half-Heusler PtTiGe (F-43m), Pd_{Ge}, 1 out of 8
functional: optB88-vdW
substitutional energy: 2.19 eV

SnGe3S2Te2 (Pm), P_{S} (5-fold site), 1 out of 8
functional: r2SCAN+SOC
remark: doubtful: it includes the strain energy of another functional's geometry
substitutional energy: 1.09 eV

SnCd2O4 (Pbam), Al_{Sn}, 1 out of 4
functional: PET-OMat-S (machine-learned potential)
substitutional energy: -1.27 eV

TlKTe5 (Cm), Hg_{Tl}, 1 out of 4
functional: PET-MAD-S 1.6 (machine-learned potential)
substitutional energy: 1.01 eV

Mg2Cd3Se2Te3 (Cm), Sb substituting for Te (site 2 of 3), 1 in 9
functional: PET-OMat-S (machine-learned potential)
substitutional energy: 1.51 eV

NiRhMg2Sb2 (C2/c), Bi_{Sb}, 1 out of 8
functional: optB86b-vdW
remark: doubtful: it includes the strain energy of another functional's geometry
substitutional energy: 0.58 eV

PtRh2Sc (P4/mmm), Hf_{Sc}, 1 out of 8
functional: DFT-PBEsol
substitutional energy: -0.47 eV

scheelite-type LuVO4 (I41/a), Ca substituting for Lu, 1 in 4
functional: r2SCAN+D3(BJ)
substitutional energy: 4.04 eV